DFT results

With r²SCAN+rVV10, we obtain for the reaction SiH2(g) + CH3* → CH2(SiH3)* (insertion in a surface bond) at a surface Si atom at a step's edge on otherwise H-passivated 4H-SiC(000-1) surface with bilayer-high steps (with an H-terminated Si neighbour, 2.62 nm² supercell) (remark: not checked against measurements; a structure isn't fully relaxed) an adsorption energy before reaction, E(adsorbed) − E(separated) of -0.54 eV and an energy of the product relative to the separated reactants of -2.63 eV.
With HSE06, we obtain for monoclinic (P21/c) Hf<sub>0.5</sub>Zr<sub>0.5</sub>O<sub>2</sub> with Al on 6.25% and Gd on 6.25% of cation sites and compensating vacancies on 3.12% of O sites (relaxed lattice parameters and positions (zero stress), one Hf<sub>14</sub>Zr<sub>14</sub>Al<sub>2</sub>Gd<sub>2</sub>O<sub>62</sub> SQS, no configurational averaging) (remark: not checked against measurements; a more distorted form of the stress-free monoclinic phase is lower; 4f levels left out) a computed energy gap (counting any defect levels) of 5.4 eV.
Calculations on anatase (TiO<sub>2</sub>)_16 containing 1 substitutional Sn at Ti positions (stress-free, space group P-4m2, the ideal anatase cell's axes a ≤ b, single domain at 0 K and fixed strain) with r²SCAN+rVV10 with PBEsol's Born charges and ε∞ (remark: this method missed its lab check) yield a ΔD/(ε<sub>0</sub> ΔE) along b between E = ±1 MV/cm of 55.7, an electric-field-induced polarisation in the b direction under 1 MV/cm of 4.84 μC/cm2 and an energy storage density at 1 MV/cm along b of 2.43 J/cm³.
With CCSD(T)//PBE0-D3(BJ), we obtain for the gas-phase reaction Ga(tBu)3 + NH3 → Ga(tBu)2(NH2) + isobutane (remark: not checked against measurements; the barrier from the reactants' complex may be much higher) a one-step activation enthalpy at 298 K relative to the separated reactants of 65.0 kJ/mol.
With r²SCAN+rVV10, we obtain for the reaction [C5H9O2]* + MoO2Cl2 → Cl* + [C5H9O2]MoO2Cl at a full inhibitor layer of pivalic acid (bound by tBuCOOH + NH2* → C5H9O2* + NH3; 3.4 per nm²) on a-Si<sub>3</sub>N<sub>4</sub> slab terminated by NH<sub>2</sub> (4.3 nm⁻²) and NH (4.3 nm⁻²) (1.16 nm² supercell) (remark: an unconfirmed saddle; one patch of a glass that a learned potential made; the slab has a lower form) a Bader charge on the reacting Si atom in the transition state of 3.07 e, a Bader charge on the reacting O atom in the transition state of -1.27 e, a Bader charge on the reacting Mo atom in the transition state of 2.55 e and a Bader charge on the reacting Cl atom in the transition state of -0.58 e.
Calculations on the aqueous cleavage of the Si-F bond of Si(SiH3)3-F (a cluster model of silicon after a halogen's etch) by acid hydrolysis with H3O⁺ (3 further explicit waters, etchant at 1 mol/L, direct path with no adduct) with PBE0-D3(BJ)/SMD//B3LYP-D4 (remark: this method missed its lab check; a structure keeps a stray imaginary mode; rough, as its top isn't a saddle; probably too high, as the hydronium must stay beside the bond) yield a Δ‡G at 25 °C (greatest increase from the reactants or any preceding local minimum) of 89.3 kJ/mol and a common logarithm of the transition-state theory (TST) rate per bond per second in 1 molar etchant at 25 °C of -2.8.
With r²SCAN-D4//ωB97X-D3(BJ), we obtain for MoF<sub>6</sub> + Zn(C<sub>2</sub>H<sub>5</sub>)<sub>2</sub> → Mo(C<sub>2</sub>H<sub>5</sub>)F<sub>5</sub> + Zn(C<sub>2</sub>H<sub>5</sub>)F (gas-phase ligand exchange) (remark: not checked against measurements) an enthalpy change of the reaction at 298 K of 2.9 kJ/mol.
With HSE06, we obtain for a Ga vacancy with added H near the interface of amorphous Al<sub>2</sub>O<sub>3</sub> on amorphous InGaZnO<sub>4</sub> (2.2 angstroms inside the InGaZnO<sub>4</sub> (amorphous) from interface 1) (remark: one site in one model; the passivant doesn't stay bonded at the defect; its depth differs with its charge) a net magnetic moment (spin only) in charge state -1 of 1 μ_B, a d<sub>min</sub> of the H atom (bond to O, q = -1) of 0.960 Å, an IAO-based partial atomic charge on H at total charge -1 of 0.37 e and a maximum on-site spin moment from Hirshfeld partitioning, on O, charge state -1 of 0.67 μ_B.